First-principles data

PdNiSi2 (Pmn21, orthorhombic) | GGA-PBEsol (remark: doubtful) | DOS near EF (about ±0.2 eV) 0.240 states/eV per atom
Cu2TiPd (P4/mmm), on the lattice of Cu2ZrPd | GGA-PBEsol | DOS near EF (about ±0.2 eV) 1.163 states/eV per atom | average electron speed at the Fermi level 2.426 10⁵ m/s
CdZnH2F2 (Cmmm, orthorhombic) | SevenNet-0 (machine-learned potential) (remark: doubtful: it relaxed to a cell whose proportions differ from the given one's by over 8%) | volume per atom 12.2 Å^3/atom
ordered Sn0.5Si0.5C (P3m1, trigonal), -1% axial strain in the [0001] direction | PET-MAD-S 1.6+D3(BJ) (machine-learned potential) | energy difference ΔE with respect to the unstrained lattice 1.652 meV per atom | longitudinal stress in uniaxial tension (+) or compression (−) -4.140 GPa
iron(III) tantalate (P21/c, monoclinic) | AM05 | calculated VBM–CBM gap 0.47 eV
Eu2Cu3Ga5 (P-4m2) | PBE+U | formation enthalpy -0.34 eV atom⁻¹
Mg14WGa (Amm2, orthorhombic) | PBE+D3(BJ)-ATM | DOS near EF (about ±0.4 eV) 0.542 states/eV per atom
Ba2BiTaO6 (Amm2, orthorhombic) | GGA-PBEsol | formation enthalpy -2.53 eV atom⁻¹
SiTe2, sheet | LDA | WF 4.98 eV
ordered Ge0.75Si1.25C (P3m1, trigonal) | GGA-PBEsol | volume per atom 14.3 Å^3/atom
tetragonal SRO (I4/mcm, tetragonal), (001) in-plane biaxial strain of +1.5% | GGA-PBEsol | (001) out-of-plane strain -1.339 %
CoC2N2S2, atomically thin sheet, uniaxial strain of +6% in the sheet plane, transverse to the shortest primitive vector | GGA-PBE | lowest ω_opt(Γ) (< 0 if imaginary) 61.45 cm^-1